Simulation summary

r2SCAN ΔSCF on r2SCAN+rVV10 geometries predicts that a surface Hf atom (bonded to 6 O, and to O of the adsorbate; 3.0 Å below the adsorbate-free surface's top heavy atom) beside intact adsorbed BuOH on OH-terminated amorphous HfO$_2$ (6.7 OH nm⁻²) (θ = 0.84 nm⁻²) (remark: its lab check passed, but had no case like this; one small patch, and a learned potential made the glass; its calibration, in a metal, may not carry over; less sure for a transition metal in a compound) has a core-level Hf 4f7/2 binding energy (from the vacuum level of the adsorbate-free surface, calibrated to one measured line) of 20.96 eV.